Computed values

the Bi3S4Cl(100) surface (P2_1/m) was studied in DFT (r2SCAN), where its surface energy σ equals 0.06 J/m².
Within DFT (r2SCAN), the Lu2NiB3C3Bi(01-18) surface (R3) (nonmagnetic calculation) is found to have a surface energy σ of 1.35 J/m².
Within DFT (r2SCAN), the ordered Mg0.5Zn0.5Sb2(100) surface (F222) is found to have a surface energy σ of 0.37 J/m².
the Cs3TlI4(310) surface (Im-3m) was studied in r2SCAN+rVV10, where its surface energy σ equals 0.28 J/m².
Within DFT (r2SCAN), the Si5C6(11-23) surface (R-3c) (remark: may be polar) is found to have a surface energy σ of 2.73 J/m².
Within DFT (r2SCAN), the PbSn2O6(100) surface (P4_2/mnm) is found to have a surface energy σ of 1.25 J/m².
Within r2SCAN+rVV10, the (0001) surface of GeAs2Se4 (R-3m) is found to have a surface energy σ of 0.17 J/m².
the Cs2NiTe2(110) surface (Pbam) (nonmagnetic calculation) was studied in r2SCAN+rVV10, where its surface energy σ equals 0.39 J/m².
The (01-12) facet of calcium nitride (Ca3N2) (R-3c) was studied in DFT (r2SCAN), where its surface energy σ equals 0.91 J/m².
The (010) facet of copper gallium disulfide (CuGaS2) (Pna2_1) was studied in DFT (r2SCAN), where its surface energy σ equals 0.51 J/m².
The (110) facet of stibiotantalite (TaSbO4) was studied in r2SCAN+rVV10, where its surface energy σ equals 1.07 J/m².
the Ba3Bi4O12(211) surface (Im-3m) was studied in r2SCAN+rVV10, where its surface energy σ equals 1.02 J/m².